Q: What does r²SCAN with HSE06 band edges give for a vacancy on the Nb sublattice in BaNb2O6 [#55] (in the growth regime where the defect forms most readily)?
A: The formation energy in the +3 charge state with the Fermi level at the valence band maximum is 3.01 eV, the formation energy in the +2 charge state with the Fermi level at the valence band maximum is 3.71 eV, the formation energy in the 0 charge state with the Fermi level at the valence band maximum is 5.88 eV, the formation energy in the -1 charge state with the Fermi level at the valence band maximum is 7.74 eV, the formation energy in the -2 charge state with the Fermi level at the valence band maximum is 9.77 eV and the formation energy in the -3 charge state with the Fermi level at the valence band maximum is 11.70 eV.

Q: What does r²SCAN with HSE06 band edges give for S on N's site in Y4N2S3 [Pnnm] (in the growth that favours it most) (remark: further charges may be stable)?
A: The formation energy in the +1 charge state with the Fermi level at the valence band maximum is -1.11 eV and the formation energy in the 0 charge state with the Fermi level at the valence band maximum is 0.96 eV.

Task: estimate the r²SCAN with HSE06 band edges result for an O self-interstitial in AgNb3O8 [#72] (assuming phase equilibrium with the bulk decomposition products) (remark: further charges may be stable).
Answer: formation energy in the +1 charge state with the Fermi level at the valence band maximum 1.02 eV

Q: What does r²SCAN with HSE06 band edges give for a S-for-N substitution in orthorhombic N5Ta3 (Wyckoff site 8f, x = 0, y = 0.05, z = 0.12, chemical potentials fixed by the decomposition phases) (remark: further charges may be stable)?
A: The formation energy in the +1 charge state with the Fermi level at the valence band maximum is -0.47 eV.

Task: estimate the r²SCAN with HSE06 band edges result for a Ca-for-Li substitution in Li4O5Se [#15] (8f site at (0.11, 0.17, 0.44), most favorable growth conditions for the defect) (remark: further charges may be stable).
Answer: formation energy in the +1 charge state with the Fermi level at the valence band maximum -0.78 eV

Q: What does r²SCAN with HSE06 band edges give for an Al-for-Si substitution in Ag10O13Si4 [#2] (Wyckoff 2i, x = 0.22, y = 0.58, z = 0.75, at equilibrium with the decomposition phases) (remark: further charges may be stable)?
A: The formation energy in the 0 charge state with the Fermi level at the valence band maximum is 1.03 eV.

Task: estimate the r²SCAN with HSE06 band edges result for Co on Ga's site in BaGa2Ge2O8 [P21/c] (site 4e at 0.43 0.08 0.73, in the growth that favours it most) (remark: further charges may be stable).
Answer: formation energy in the +2 charge state with the Fermi level at the valence band maximum -0.86 eV, formation energy in the +1 charge state with the Fermi level at the valence band maximum -1.00 eV and formation energy in the 0 charge state with the Fermi level at the valence band maximum 0.82 eV

Q: What does r²SCAN+rVV10 with HSE06 band edges give for a Mo-for-W substitution in O8P2W [#12] (in the growth regime where the defect forms most readily) (remark: further charges may be stable)?
A: The formation energy in the 0 charge state with the Fermi level at the valence band maximum is 0.05 eV and the formation energy in the -1 charge state with the Fermi level at the valence band maximum is 3.11 eV.

Task: estimate the r²SCAN with HSE06 band edges result for Sn on Zn's site in ilmenite-type ZnSnO3 [R-3] (in the growth that favours it most) (remark: further charges may be stable).
Answer: formation energy in the 0 charge state with the Fermi level at the valence band maximum 0.80 eV

Task: estimate the r²SCAN with HSE06 band edges result for a Ta-for-Hf substitution in F13Hf2Na5 [#12] (in the growth regime where the defect forms most readily).
Answer: formation energy in the +1 charge state with the Fermi level at the valence band maximum -5.66 eV, formation energy in the 0 charge state with the Fermi level at the valence band maximum 0.79 eV and formation energy in the -1 charge state with the Fermi level at the valence band maximum 8.80 eV

Task: estimate the r²SCAN with HSE06 band edges result for a Mn-for-Ca substitution in Ba2C6CaN6O6 [#148] (assuming phase equilibrium with the bulk decomposition products) (remark: further charges may be stable).
Answer: formation energy in the +3 charge state with the Fermi level at the valence band maximum -1.45 eV, formation energy in the +2 charge state with the Fermi level at the valence band maximum -2.08 eV, formation energy in the +1 charge state with the Fermi level at the valence band maximum -1.04 eV and formation energy in the 0 charge state with the Fermi level at the valence band maximum 0.72 eV

Task: estimate the r²SCAN with HSE06 band edges result for a Mn-for-Ag substitution in Ag5KS3 [#190] (Wyck. 6h, x/a = 0.31, y/b = 0.0, z/c = 0.25, allowed chemical potentials that minimize the defect's E_f) (remark: further charges may be stable).
Answer: formation energy in the +1 charge state with the Fermi level at the valence band maximum 0.04 eV

Task: estimate the r²SCAN with HSE06 band edges result for Sc on the Al site in Al4Ba6O15Sc2 [#13] (4g site at (0.25, 0.25, 0.05), under growth conditions most favorable to the defect) (remark: further charges may be stable).
Answer: formation energy in the 0 charge state with the Fermi level at the valence band maximum 0.48 eV

Task: estimate the r²SCAN with HSE06 band edges result for a Sb-for-Ge substitution in Ba2GeO4 [#14] (in the growth regime where the defect forms most readily).
Answer: formation energy in the +1 charge state with the Fermi level at the valence band maximum -2.11 eV, formation energy in the 0 charge state with the Fermi level at the valence band maximum 1.46 eV, formation energy in the -1 charge state with the Fermi level at the valence band maximum 4.79 eV, formation energy in the -2 charge state with the Fermi level at the valence band maximum 9.97 eV and formation energy in the -3 charge state with the Fermi level at the valence band maximum 15.36 eV

Task: estimate the r²SCAN with HSE06 band edges result for Nb on the In site in Ba2InNbO6 [#225] (in the growth regime where the defect forms most readily) (remark: further charges may be stable).
Answer: formation energy in the +2 charge state with the Fermi level at the valence band maximum -6.80 eV, formation energy in the +1 charge state with the Fermi level at the valence band maximum -2.69 eV, formation energy in the 0 charge state with the Fermi level at the valence band maximum 1.46 eV and formation energy in the -1 charge state with the Fermi level at the valence band maximum 5.63 eV

Q: What does r²SCAN with HSE06 band edges give for O on N's site in Mg3BN3 [P63/mmc] (site 2c at 1/3 2/3 0.25, in the growth that favours it most)?
A: The formation energy in the 0 charge state with the Fermi level at the valence band maximum is 0.82 eV.

Task: estimate the r²SCAN with HSE06 band edges result for a Ca self-interstitial in parawollastonite (CaO3Si) [#14] (in the growth regime where the defect forms most readily) (remark: further charges may be stable).
Answer: formation energy in the +1 charge state with the Fermi level at the valence band maximum -0.37 eV

Q: What does r²SCAN with HSE06 band edges give for a Mn-for-Cu substitution in CuLuS3Sr [#63] (in the growth regime where the defect forms most readily) (remark: further charges may be stable)?
A: The formation energy in the +1 charge state with the Fermi level at the valence band maximum is -0.60 eV and the formation energy in the 0 charge state with the Fermi level at the valence band maximum is 1.55 eV.

Q: What does r²SCAN with HSE06 band edges give for an Al-for-Mg substitution in AgF6MgY [#102] (in the growth regime where the defect forms most readily) (remark: further charges may be stable)?
A: The formation energy in the +1 charge state with the Fermi level at the valence band maximum is -0.77 eV.

Task: estimate the r²SCAN with HSE06 band edges result for Nb on Ti's site in LiNbO3-type ZnTiO3 [R3c] (in the growth that favours it most) (remark: further charges may be stable).
Answer: formation energy in the +1 charge state with the Fermi level at the valence band maximum -3.21 eV

Q: What does r²SCAN with HSE06 band edges give for a Cl-for-O substitution in Ge3O4 [#135] (8g site at (0.33, 0.83, 0.25), under growth conditions most favorable to the defect)?
A: The formation energy in the +1 charge state with the Fermi level at the valence band maximum is 0.58 eV.

Task: estimate the r²SCAN with HSE06 band edges result for La on Ba's site in BaSr2F6 [I4/mmm] (in the growth that favours it most) (remark: further charges may be stable).
Answer: formation energy in the +1 charge state with the Fermi level at the valence band maximum -7.26 eV

Q: What does r²SCAN+rVV10 with HSE06 band edges give for S on Br's site in PrOBr [P4/nmm] (in the growth that favours it most)?
A: The formation energy in the +2 charge state with the Fermi level at the valence band maximum is -1.00 eV and the formation energy in the +1 charge state with the Fermi level at the valence band maximum is -0.15 eV.

Q: What does r²SCAN with HSE06 band edges give for C on the N site in Al6C3N2 [#166] (in the growth regime where the defect forms most readily) (remark: further charges may be stable)?
A: The formation energy in the -1 charge state with the Fermi level at the valence band maximum is 0.27 eV.

Q: What does r²SCAN with HSE06 band edges give for Pb on the Zr site in O12Pb4Ti3Zr [#107] (in the growth regime where the defect forms most readily)?
A: The formation energy in the 0 charge state with the Fermi level at the valence band maximum is 0.84 eV.

Task: estimate the r²SCAN with HSE06 band edges result for an Al-for-Zn substitution in GaInO6Zn3 [#160] (3a position (0, 0, 0.12), optimal growth conditions for forming this defect) (remark: further charges may be stable).
Answer: formation energy in the 0 charge state with the Fermi level at the valence band maximum 0.37 eV

Task: estimate the r²SCAN+rVV10 with HSE06 band edges result for an Au self-interstitial in AuClO3Se [#2] (assuming phase equilibrium with the bulk decomposition products) (remark: further charges may be stable).
Answer: formation energy in the +2 charge state with the Fermi level at the valence band maximum -1.26 eV

Task: estimate the r²SCAN with HSE06 band edges result for a Mn-for-Mo substitution in orthorhombic Al2Mo3O12 (8d site (0.15, 0.1, 0.38), growth conditions most favorable to the defect).
Answer: formation energy in the +1 charge state with the Fermi level at the valence band maximum 0.65 eV

Task: estimate the r²SCAN with HSE06 band edges result for a Co-for-Sn substitution in α-PbO2-type O2Sn [#60] (in the growth regime where the defect forms most readily) (remark: further charges may be stable).
Answer: formation energy in the +2 charge state with the Fermi level at the valence band maximum -0.10 eV

Q: What does r²SCAN with HSE06 band edges give for Ge on the Mg site in Ag2GeMgO4 [#82] (assuming phase equilibrium with the bulk decomposition products) (remark: further charges may be stable)?
A: The formation energy in the +2 charge state with the Fermi level at the valence band maximum is -1.55 eV, the formation energy in the +1 charge state with the Fermi level at the valence band maximum is 0.24 eV and the formation energy in the 0 charge state with the Fermi level at the valence band maximum is 2.17 eV.

Q: What does r²SCAN with HSE06 band edges give for a Ba self-interstitial in Ba3O18P4V2 [#2] (assuming phase equilibrium with the bulk decomposition products) (remark: further charges may be stable)?
A: The formation energy in the +2 charge state with the Fermi level at the valence band maximum is -1.54 eV.

Task: estimate the r²SCAN with HSE06 band edges result for Mg on the vanadium site in maricite-type AgMgO4V (assuming phase equilibrium with the bulk decomposition products).
Answer: formation energy in the -2 charge state with the Fermi level at the valence band maximum 7.70 eV and formation energy in the -3 charge state with the Fermi level at the valence band maximum 10.24 eV